Calculated properties

## gaseous VOF⁺, doublet, cation of: fluorooxovanadium
ωB97X-D3(BJ) results
R_V–O: 1.513 Å
R_V–F: 1.708 Å
fluorine–vanadium–oxygen angle: 117 °

## 2nd TS of V-O scission in V2O5 wet etching (etchant HCl, water solvent, cluster model VO(OH)2-OVO(OH)2), 3 further explicit waters, etchant at 1 mol/L, its parts already together, a path on which the metal first binds the new group; at this point: V-O breaks
B3LYP-D4/C-PCM results
distance between the central V and the leaving O: 2.685 Å
absolute value of the imaginary frequency: 47 cm^-1

## gaseous VOCl, name: chlorooxovanadium
ωB97X-D3(BJ) results
R_V–O: 1.571 Å
R_V–Cl: 2.265 Å
chlorine–vanadium–oxygen angle: 150 °

## gaseous VO(NH2)2⁺, singlet, cation of: diamidooxovanadium
ωB97X-D3(BJ) results
R_V–O: 1.523 Å
center–ligand internuclear distance R(V–N): 1.783 Å
N-V-N bond angle: 117 °
nitrogen–vanadium–oxygen angle: 110 °

## TS3 (aqueous V–O cleavage by HF2⁻, VO(OH)2-OVO(OH)2 cluster model of V2O5), 3 further explicit waters, etchant at 1 mol/L, a path on which the metal first binds the new group; at this point: V-O breaks
B3LYP-D4/C-PCM results
distance between the central V and the leaving O: 2.560 Å
absolute value of the imaginary frequency: 90 cm^-1